compound  space group  system  theory  Bethe-Salpeter exciton binding energy E_b of the first F 1s absorption peak [eV]  F K-edge linear dichroism [Mb]
CaIn₂F₈ (calcium indium fluoride)  P2₁/c  element: F  BSE on r2SCAN  1.4  1.81